DFT results

compound; symmetry; method; result
Pt5Sb2; C2/c; DFT-r2SCAN; "plasma frequency 3.21 eV; rms Fermi velocity ⟨v_F²⟩^(1/2) 4.01 ×10⁵ m/s; product of electrical resistivity ρ and carrier mean free path λ 21.0 ×10⁻¹⁶ Ω m²; minimum unscreened plasma frequency 2.82 eV; ω_p,max 3.53 eV; resistivity–mean free path product along the best axis 17.7 ×10⁻¹⁶ Ω m²"
hexagonal Ti4AuSiC2; P-6m2; DFT-r2SCAN; "plasma frequency 2.92 eV; rms Fermi velocity ⟨v_F²⟩^(1/2) 2.76 ×10⁵ m/s; product of electrical resistivity ρ and carrier mean free path λ 18.7 ×10⁻¹⁶ Ω m²; minimum unscreened plasma frequency 2.40 eV; ω_p,max 3.14 eV; resistivity–mean free path product along the best axis 16.7 ×10⁻¹⁶ Ω m²"
tetragonal Zr4TiCo; P4/mcc; DFT-r2SCAN; "plasma frequency 1.88 eV; rms Fermi velocity ⟨v_F²⟩^(1/2) 1.73 ×10⁵ m/s; product of electrical resistivity ρ and carrier mean free path λ 26.6 ×10⁻¹⁶ Ω m²; minimum unscreened plasma frequency 1.77 eV; ω_p,max 2.08 eV; resistivity–mean free path product along the best axis 24.2 ×10⁻¹⁶ Ω m²"
CoNi2Pt; P4/mmm; DFT-r2SCAN; "plasma frequency 6.51 eV; rms Fermi velocity ⟨v_F²⟩^(1/2) 4.68 ×10⁵ m/s; product of electrical resistivity ρ and carrier mean free path λ 6.92 ×10⁻¹⁶ Ω m²; minimum unscreened plasma frequency 6.50 eV; ω_p,max 6.51 eV; resistivity–mean free path product along the best axis 6.87 ×10⁻¹⁶ Ω m²"
cubic Mg6Ni16As7; Fm-3m; DFT-r2SCAN; "plasma frequency 3.41 eV; rms Fermi velocity ⟨v_F²⟩^(1/2) 3.80 ×10⁵ m/s; product of electrical resistivity ρ and carrier mean free path λ 17.2 ×10⁻¹⁶ Ω m²"
tetragonal Ta5Rh4Ir; P4/mmm; DFT-r2SCAN; "plasma frequency 6.94 eV; rms Fermi velocity ⟨v_F²⟩^(1/2) 6.42 ×10⁵ m/s; product of electrical resistivity ρ and carrier mean free path λ 6.84 ×10⁻¹⁶ Ω m²; minimum unscreened plasma frequency 6.41 eV; ω_p,max 7.19 eV; resistivity–mean free path product along the best axis 6.28 ×10⁻¹⁶ Ω m²"
LaNiRhB2C; I-4m2; DFT-r2SCAN; "plasma frequency 3.92 eV; rms Fermi velocity ⟨v_F²⟩^(1/2) 6.58 ×10⁵ m/s; product of electrical resistivity ρ and carrier mean free path λ 22.0 ×10⁻¹⁶ Ω m²; minimum unscreened plasma frequency 3.74 eV; ω_p,max 4.28 eV; resistivity–mean free path product along the best axis 17.6 ×10⁻¹⁶ Ω m²"
VNi2Ir; I-4m2; DFT-r2SCAN; "plasma frequency 4.25 eV; rms Fermi velocity ⟨v_F²⟩^(1/2) 3.31 ×10⁵ m/s; product of electrical resistivity ρ and carrier mean free path λ 10.4 ×10⁻¹⁶ Ω m²; minimum unscreened plasma frequency 3.85 eV; ω_p,max 4.94 eV; resistivity–mean free path product along the best axis 7.53 ×10⁻¹⁶ Ω m²"
orthorhombic Sr4In3Ga; Pmm2; DFT-r2SCAN; "plasma frequency 3.36 eV; rms Fermi velocity ⟨v_F²⟩^(1/2) 5.45 ×10⁵ m/s; product of electrical resistivity ρ and carrier mean free path λ 25.9 ×10⁻¹⁶ Ω m²; minimum unscreened plasma frequency 1.20 eV; ω_p,max 5.31 eV; resistivity–mean free path product along the best axis 11.4 ×10⁻¹⁶ Ω m²"
alpha-U; -; DFT-r2SCAN; "plasma frequency 5.67 eV; rms Fermi velocity ⟨v_F²⟩^(1/2) 3.57 ×10⁵ m/s; product of electrical resistivity ρ and carrier mean free path λ 5.77 ×10⁻¹⁶ Ω m²; minimum unscreened plasma frequency 5.46 eV; ω_p,max 5.98 eV; resistivity–mean free path product along the best axis 5.48 ×10⁻¹⁶ Ω m²"
rhombohedral Y2Fe7; R-3m; DFT-r2SCAN; "plasma frequency 3.10 eV; rms Fermi velocity ⟨v_F²⟩^(1/2) 3.03 ×10⁵ m/s; product of electrical resistivity ρ and carrier mean free path λ 20.6 ×10⁻¹⁶ Ω m²; minimum unscreened plasma frequency 2.61 eV; ω_p,max 3.31 eV; resistivity–mean free path product along the best axis 18.8 ×10⁻¹⁶ Ω m²"
Rb2Zn5Sb4; Cmcm; r2SCAN+rVV10; "plasma frequency 0.57 eV; rms Fermi velocity ⟨v_F²⟩^(1/2) 3.76 ×10⁵ m/s; product of electrical resistivity ρ and carrier mean free path λ 691 ×10⁻¹⁶ Ω m²; minimum unscreened plasma frequency 0.46 eV; ω_p,max 0.66 eV; resistivity–mean free path product along the best axis 465 ×10⁻¹⁶ Ω m²"
LaGaN; R-3m; DFT-r2SCAN; "plasma frequency 0.97 eV; rms Fermi velocity ⟨v_F²⟩^(1/2) 4.61 ×10⁵ m/s; product of electrical resistivity ρ and carrier mean free path λ 261 ×10⁻¹⁶ Ω m²; minimum unscreened plasma frequency 0.59 eV; ω_p,max 1.12 eV; resistivity–mean free path product along the best axis 209 ×10⁻¹⁶ Ω m²"
tetragonal Sr2Zn4InAl3; P-4m2; DFT-r2SCAN; "plasma frequency 5.78 eV; rms Fermi velocity ⟨v_F²⟩^(1/2) 8.80 ×10⁵ m/s; product of electrical resistivity ρ and carrier mean free path λ 13.4 ×10⁻¹⁶ Ω m²; minimum unscreened plasma frequency 5.50 eV; ω_p,max 5.91 eV; resistivity–mean free path product along the best axis 12.7 ×10⁻¹⁶ Ω m²"
Hf2TaNb5; I4/mmm; DFT-r2SCAN; "plasma frequency 6.25 eV; rms Fermi velocity ⟨v_F²⟩^(1/2) 4.47 ×10⁵ m/s; product of electrical resistivity ρ and carrier mean free path λ 5.93 ×10⁻¹⁶ Ω m²; minimum unscreened plasma frequency 4.92 eV; ω_p,max 6.82 eV; resistivity–mean free path product along the best axis 4.90 ×10⁻¹⁶ Ω m²"
monoclinic NbPd2Pt2; C2/m; DFT-r2SCAN; "plasma frequency 3.71 eV; rms Fermi velocity ⟨v_F²⟩^(1/2) 3.41 ×10⁵ m/s; product of electrical resistivity ρ and carrier mean free path λ 13.8 ×10⁻¹⁶ Ω m²; minimum unscreened plasma frequency 3.52 eV; ω_p,max 4.02 eV; resistivity–mean free path product along the best axis 11.6 ×10⁻¹⁶ Ω m²"
tetragonal Y5Ga2Ge; I4/mcm; DFT-r2SCAN; "plasma frequency 1.67 eV; rms Fermi velocity ⟨v_F²⟩^(1/2) 1.82 ×10⁵ m/s; product of electrical resistivity ρ and carrier mean free path λ 35.7 ×10⁻¹⁶ Ω m²; minimum unscreened plasma frequency 1.48 eV; ω_p,max 1.76 eV; resistivity–mean free path product along the best axis 32.1 ×10⁻¹⁶ Ω m²"
orthorhombic CaMnAl4; Pmma; DFT-r2SCAN; "plasma frequency 3.27 eV; rms Fermi velocity ⟨v_F²⟩^(1/2) 4.32 ×10⁵ m/s; product of electrical resistivity ρ and carrier mean free path λ 23.2 ×10⁻¹⁶ Ω m²; minimum unscreened plasma frequency 3.15 eV; ω_p,max 3.48 eV; resistivity–mean free path product along the best axis 22.2 ×10⁻¹⁶ Ω m²"
monoclinic Nb2RuSi2; C2/m; DFT-r2SCAN; "plasma frequency 2.56 eV; rms Fermi velocity ⟨v_F²⟩^(1/2) 3.21 ×10⁵ m/s; product of electrical resistivity ρ and carrier mean free path λ 25.6 ×10⁻¹⁶ Ω m²; minimum unscreened plasma frequency 2.47 eV; ω_p,max 2.71 eV; resistivity–mean free path product along the best axis 22.6 ×10⁻¹⁶ Ω m²"
hcp Ho; -; DFT-r2SCAN; "plasma frequency 3.38 eV; rms Fermi velocity ⟨v_F²⟩^(1/2) 4.05 ×10⁵ m/s; product of electrical resistivity ρ and carrier mean free path λ 17.8 ×10⁻¹⁶ Ω m²; minimum unscreened plasma frequency 3.15 eV; ω_p,max 3.81 eV; resistivity–mean free path product along the best axis 15.0 ×10⁻¹⁶ Ω m²"
orthorhombic ZnAs; Imm2; DFT-r2SCAN; "plasma frequency 5.61 eV; rms Fermi velocity ⟨v_F²⟩^(1/2) 9.78 ×10⁵ m/s; product of electrical resistivity ρ and carrier mean free path λ 18.3 ×10⁻¹⁶ Ω m²; minimum unscreened plasma frequency 1.75 eV; ω_p,max 8.99 eV; resistivity–mean free path product along the best axis 8.63 ×10⁻¹⁶ Ω m²"
orthorhombic TaNi2Sb2; Pnma; r2SCAN+rVV10; "plasma frequency 4.00 eV; rms Fermi velocity ⟨v_F²⟩^(1/2) 4.91 ×10⁵ m/s; product of electrical resistivity ρ and carrier mean free path λ 16.2 ×10⁻¹⁶ Ω m²; minimum unscreened plasma frequency 1.03 eV; ω_p,max 6.22 eV; resistivity–mean free path product along the best axis 7.03 ×10⁻¹⁶ Ω m²"
tetragonal ScHfZn; I4mm; DFT-r2SCAN; "plasma frequency 3.18 eV; rms Fermi velocity ⟨v_F²⟩^(1/2) 2.96 ×10⁵ m/s; product of electrical resistivity ρ and carrier mean free path λ 15.5 ×10⁻¹⁶ Ω m²; minimum unscreened plasma frequency 2.04 eV; ω_p,max 3.61 eV; resistivity–mean free path product along the best axis 12.1 ×10⁻¹⁶ Ω m²"
Ti3NbIn; Cmcm; DFT-r2SCAN; "plasma frequency 2.58 eV; rms Fermi velocity ⟨v_F²⟩^(1/2) 2.25 ×10⁵ m/s; product of electrical resistivity ρ and carrier mean free path λ 18.3 ×10⁻¹⁶ Ω m²; minimum unscreened plasma frequency 1.56 eV; ω_p,max 3.01 eV; resistivity–mean free path product along the best axis 13.9 ×10⁻¹⁶ Ω m²"